First-principles data

Formula; Case; Theory; Remark; Result
pristine Co(0001) surface; reaction MoOCl4 → MoOCl3* + Cl* (dissociative adsorption), 0.84 nm² surface cell; rev-vdW-DF2//r²SCAN+rVV10; not checked against measurements; "adsorption energy before reaction (negative if bound) -3.49 eV; reaction energy (from the separated reactants to the product) -3.88 eV; reaction energy (from the separated reactants to the product, at the best site found) -4.03 eV"
Cl-covered Ge(111); reaction SiCl2(g) + Cl* → SiCl3* (insertion in a surface bond) at a surface Ge atom, 1.25 nm² surface cell; rev-vdW-DF2//r²SCAN+rVV10; not checked against measurements; "adsorption energy before reaction (negative if bound) -0.24 eV; reaction energy (from the separated reactants to the product) -1.35 eV"
hydroxylated m-HfO2(-111), OH_t = 2.3 nm⁻² and OH_br = 2.3 nm⁻² (t = terminal, br = bridging); reaction O-H* + Hf(OMe)4 → O-Hf(OMe)3* + MeOH (first ligand exchange), 1.31 nm² surface cell; HSE06-D3(BJ)//r²SCAN+rVV10; not checked against measurements; "adsorption energy before reaction (negative if bound) -4.15 eV; reaction energy (from the separated reactants to the separated products) -2.62 eV; reaction energy (from the separated reactants to the separated products, at the best site found) -3.11 eV; reaction energy (from the separated reactants to the adsorbed products, before desorption) -3.52 eV; desorption energy of the gaseous product 0.90 eV"
α-cristobalite SiO2(101) with 4.9 single silanols per nm²; "etch step (*NH)(*O)2SiF + H2O(g) → (*O)2SiF(OH) + *NH2 (H2O breaking the Si-N back bond; NH in place of one of the site's O neighbours), 1.63 nm² cell"; ωB97M-V//r²SCAN+rVV10 with a CCSD(T) cluster correction; not checked against measurements; adsorption energy before reaction (negative if bound) -0.53 eV
(100) surface of Si0.5Ge0.5 in the 2×1 reconstruction with one H at each end of every dimer; "etch step (*Ge)2Si(OH)2 + H2O(g) → (*Ge)Si(OH)3 + *GeH (H2O breaking the Si-Ge back bond; once the site has reacted with 1 H2O), cleavage of the 2.38 Å bond of the Si initially coordinated by O at 1.64 and 1.65 Å and Ge at 2.38 and 2.39 Å, cell area 1.22 nm²"; r²SCAN+rVV10; "not checked against measurements; one random arrangement of the alloy"; "adsorption energy before reaction (negative if bound) -0.51 eV; reaction energy (from the separated reactants to the product) -0.77 eV"
otherwise H-passivated Si(110) surface; reaction SiH2Cl2(g) → SiH2Cl* + Cl* (dissociative adsorption) at two bonded surface atoms (bare Si and bare Si), 1.25 nm² surface cell; r²SCAN+rVV10; not checked against measurements; "adsorption energy before reaction (negative if bound) -0.39 eV; reaction energy (from the separated reactants to the product) -2.28 eV"
β-Si3N4(10-10) with NH2 and NH coverages of 4.5 and 4.5 nm⁻²; etch step (*N)3Si(NH2) + H2O(g) → (*N)3Si(OH) + NH3(g) (H2O replacing NH2), 1.32 nm² surface cell; HSE06-D3(BJ)//r²SCAN+rVV10 with a CCSD(T) cluster correction; not checked against measurements; "adsorption energy before reaction (negative if bound) -0.55 eV; reaction energy (from the separated reactants to the separated products) -0.62 eV; reaction energy (from the separated reactants to the adsorbed products, before desorption) -1.02 eV; desorption energy of the gaseous product 0.40 eV"
β-Ga2O3(010), hydroxylated, terminal OH 5.8 nm⁻², bridging OH 5.8 nm⁻²; reaction OH* + aniline → NHPh* + H2O (surface group's replacement), 1.37 nm² surface cell; ωB97M-V//r²SCAN+rVV10; not checked against measurements; "adsorption energy before reaction (negative if bound) -1.35 eV; reaction energy (from the separated reactants to the separated products) 0.16 eV; reaction energy (from the separated reactants to the separated products, at the best site found) 0.10 eV; reaction energy (from the separated reactants to the adsorbed products, before desorption) -0.36 eV; desorption energy of the gaseous product 0.52 eV"
H-covered 4H-SiC(000-1) with bilayer steps, apart from the reacting sites; "reaction SiHCl(g) → SiHCl* (addition to dangling bonds; the Si atom bridges the two sites) at two neighbouring atoms of a step's edge (bare Si and bare Si), 2.62 nm² surface cell"; r²SCAN+rVV10; "not checked against measurements; a structure isn't fully relaxed; its electronic state is in doubt; one of the step's bonds has already formed"; adsorption energy before reaction (negative if bound) -3.34 eV
hydroxylated α-Al2O3(0001), with 15.3 bridging OH per nm²; reaction O-H* + SiH3(NiPr2) → O-SiH3* + HNiPr2 (first ligand exchange), 1.37 nm² cell; r²SCAN+rVV10; not checked against measurements; "adsorption energy before reaction (negative if bound) -0.66 eV; reaction energy (from the separated reactants to the separated products) -0.66 eV; reaction energy (from the separated reactants to the separated products, at the best site found) -0.86 eV; reaction energy (from the separated reactants to the adsorbed products, before desorption) -1.22 eV; desorption energy of the gaseous product 0.56 eV"
(100) crystal plane of beta-phase ZrF4, as a surface; ligand transfer F* + HCl → Cl* + HF, which hands Cl to a top Zr atom (originally bonded to 6 F), 1.54 nm² surface cell; HSE06-D3(BJ)//r²SCAN+rVV10; not checked against measurements; "adsorption energy before reaction (negative if bound) -0.56 eV; reaction energy (from the separated reactants to the separated products) 0.18 eV; reaction energy (from the separated reactants to the adsorbed products, before desorption) -0.20 eV; desorption energy of the gaseous product 0.38 eV"